First-principles data

r2SCAN+U predicts that Fe₃AlO₆ [P-31c] has a formation energy of -2.08 eV/atom. r2SCAN+rVV10 predicts that MnC₆I₂ [P-3m1] has a formation energy of -0.26 eV/atom.